Calculated properties

Calculations on Y on Zr's site next to a vacancy of O in HfZrO4 (Pc) (polar orthorhombic phase, Hf and Zr in alternate (001) planes, charge 0, spin 1/2, on the O site with 1 Hf and 2 Zr at a mean 2.11 Å, about C1 symmetry, nucleus: Y with 7 O at 2.20 to 3.00 Å, part of the defect, 3.82 Å from the atom with the most spin) with r2SCAN on HSE06 geometries yield a Voronoi spin population of the atom of 0.197 electrons. With r2SCAN on HSE06 geometries, we obtain for the silicon–titanium complex (Si_Al–Ti_Al) in wurtzite aluminum nitride (P63mc, #186) (charge 0, spin 1, about C1 symmetry, nucleus: Ti with 4 N at 2.06 to 2.18 Å, part of the defect and with the most spin) a Voronoi spin population of the atom of 1.549 electrons. With hybrid DFT (HSE06), we obtain for the fluorine–titanium complex (F_O–Ti_Hf) in ferroelectric orthorhombic hafnia (charge -1, spin 1, on the O site with 3 Hf at a mean 2.10 Å, about C1 symmetry, nucleus: Hf with 7 O at 2.06 to 2.23 Å, 3.32 Å from the atom with the most spin) (remark: the electron may be partly the host's own) a Voronoi spin population of the atom of 0.010 electrons and a d-orbital spin population in the atom's PAW sphere of 0.009 electrons. Calculations on the gallium–vacancy complex (Ga_As–V_As) in zinc blende gallium arsenide (charge +2, spin 1/2, about Cs symmetry, nucleus: Ga with 4 As at 2.45 to 2.47 Å, 6.15 Å from the atom with the most spin, mean of 2 alike) with hybrid DFT (HSE06) (remark: probably depends on the cell's size) yield a Voronoi spin population of the atom of 0.019 electrons, an atomic s spin population ρs (PAW sphere) of 0.002 electrons, a p contribution to the site's PAW-sphere spin magnetisation of 0.013 electrons and a d-orbital spin population in the atom's PAW sphere of 0.004 electrons. With r2SCAN on HSE06 geometries, we obtain for an iron-for-hafnium substitution (Fe_Hf) in hafnium silicate (I41/amd, #141) (charge 0, spin 3, about C1 symmetry, nucleus: Fe with 6 O at 1.99 to 2.14 Å, part of the defect and with the most spin) (remark: the ground state is unsure) a Voronoi spin population of the atom of 4.252 electrons. With PBEsol on HSE06 geometries, we obtain for the lanthanum–yttrium complex (La_Al–Y_Al) in sapphire (aluminum oxide) (charge +1, spin 1/2, about C1 symmetry, nucleus: La with 10 O at 2.15 to 3.01 Å, part of the defect, 4.1 Å from the atom with the most spin) a Voronoi spin population of the atom of 0.042 electrons. Calculations on an iron-for-indium substitution (Fe_In) in zinc blende indium phosphide (charge -1, spin 2, about D2d symmetry, nucleus: In with 4 P at 2.56 Å, 8.34 Å from the atom with the most spin, mean of 8 alike) with r2SCAN on HSE06 geometries yield a Voronoi spin population of the atom of 0.001 electrons. With PBEsol on HSE06 geometries, we obtain for a zinc-for-yttrium substitution (Zn_Y) in bixbyite yttria (charge +2, spin 3/2, on the Y site with 6 O at a mean 2.28 Å, about C3 symmetry, nucleus: Y with 6 O at 2.20 to 2.39 Å, 2.39 Å from the atom with the most spin, mean of 3 alike) (remark: a lower, rearranged state exists; the ground state is unsure) a Voronoi spin population of the atom of -0.005 electrons. Calculations on a lithium-for-gallium substitution (Li_Ga) in zinc blende gallium phosphide (F-43m, #216) (charge -1, spin 1/2, about C3v symmetry, nucleus: Ga with 4 P at 2.33 to 2.38 Å, 6.01 Å from the atom with the most spin, mean of 3 alike) with r2SCAN on HSE06 geometries yield a Voronoi spin population of the atom of 0.009 electrons. With r2SCAN on HSE06 geometries, we obtain for a vanadium-for-silicon substitution complexed with fluorine at an interstitial site in 4H-silicon carbide (4H polytype, charge -1, spin 1/2, on the hexagonal site of Si, about Cs symmetry, nucleus: Si with 1 F at 1.88 Å and 4 C at 1.91 to 1.94 Å, 3.08 Å from the atom with the most spin, mean of 2 alike) a Voronoi spin population of the atom of 0.011 electrons. With DD-PBE0 on HSE06 geometries, we obtain for the nitrogen–zirconium complex (N_O–Zr_La) in hexagonal lanthana (P-3m1, #164) (charge +1, spin 1/2, on the O site with 6 La at a mean 2.73 Å, about C1 symmetry, nucleus: La with 6 O at 2.36 to 2.81 Å and 1 N at 2.64 Å, 2.64 Å from the atom with the most spin) (remark: this charge is never the stable one) a Voronoi spin population of the atom of 0.039 electrons. Calculations on Fe on Ge's site in rutile GeO2 (P42/mnm) (charge 0, spin 1, about D2h symmetry, nucleus: Fe with 6 O at 1.87 to 1.88 Å, part of the defect and with the most spin) with hybrid DFT (HSE06) yield a Voronoi spin population of the atom of 1.936 electrons, an atomic s spin population ρs (PAW sphere) of 0.010 electrons, a p contribution to the site's PAW-sphere spin magnetisation of 0.020 electrons and a d-orbital spin population in the atom's PAW sphere of 1.906 electrons. With DD-PBE0 on HSE06 geometries, we obtain for N on O's site next to Ta on Zr's site in monoclinic ZrO2 (P21/c) (charge -1, spin 1/2, on the O site with 4 Zr at a mean 2.21 Å, about C1 symmetry, nucleus: Ta with 6 O at 2.06 to 2.26 Å and 1 N at 2.11 Å, part of the defect and with the most spin) a Voronoi spin population of the atom of 0.566 electrons. With r2SCAN on HSE06 geometries, we obtain for Au on Si's site next to Ga on Si's site in diamond cubic Si (Fd-3m) (charge +1, spin 1/2, about Cs symmetry, nucleus: Si with 4 Si at 2.35 to 2.36 Å, 3.75 Å from the atom with the most spin, mean of 2 alike) a Voronoi spin population of the atom of 0.030 electrons. Calculations on the magnesium–sodium complex (Mg_Si–Na_i) in alpha-quartz silica (P3221, #154) (charge 0, spin 1/2, about C1 symmetry, nucleus: Si with 4 O at 1.60 to 1.62 Å, 3.47 Å from the atom with the most spin) with PBEsol on HSE06 geometries yield a Voronoi spin population of the atom of 0.004 electrons. Calculations on a platinum-for-titanium substitution (Pt_Ti) in tetragonal STO (charge +1, spin 1/2, about C1 symmetry, nucleus: Ti with 6 O at 1.84 to 2.07 Å, 3.98 Å from the atom with the most spin) with hybrid DFT (HSE06) (remark: some of the distortion may be the host's own) yield a Voronoi spin population of the atom of -0.004 electrons, a p contribution to the site's PAW-sphere spin magnetisation of -0.001 electrons and a d-orbital spin population in the atom's PAW sphere of -0.004 electrons.